Computed values

Na<sub>2</sub>Cu<sub>2</sub>(P<sub>2</sub>O<sub>7</sub>)F<sub>2</sub> [C2/c, No. 15] / r²SCAN+U / P–O nearest-neighbor distance: 1.49 angstrom / Cu–F nearest-neighbor distance: 1.88 angstrom / Na–F nearest-neighbor distance: 2.25 angstrom
CaSb3O(PO4)3 [P21/m] / DFT-r2SCAN / P–O nearest-neighbor distance: 1.52 angstrom / Sb–O nearest-neighbor distance: 1.95 angstrom / Ca–O nearest-neighbor distance: 2.23 angstrom